DFT results

Within rev-vdW-DF2, the reaction HfH(cyclo[CCHCHCHCH])Cl* → HfHCl* + cyclo[CCHCHCHCH]* on Hf/N-terminated HfN(100) (remark: DFT didn't follow the whole path) is found to have a Hf–C distance in the transition state, breaking bond of 4.24 Å, a rigid-slab imaginary frequency at the first-order saddle point, given as a positive number of 47 cm^-1, a transition-state net Bader charge of the adsorbate of -1.57 e and a zero-point energy contribution to the forward activation barrier of -0.10 eV.